Calculations on La<sub>2</sub>Rh<sub>4</sub>Ge<sub>3</sub>Bi in No. 115 with r2SCAN meta-GGA yield an interband part of Im ε(ω) at a photon energy of 0.5 eV of 48, an interband part of Im ε(ω) at a photon energy of 0.75 eV of 35, an interband part of Im ε(ω) at a photon energy of 1 eV of 36, an interband part of Im ε(ω) at a photon energy of 1.25 eV of 36, an interband part of Im ε(ω) at a photon energy of 1.5 eV of 22 and an interband part of Im ε(ω) at a photon energy of 2 eV of 13.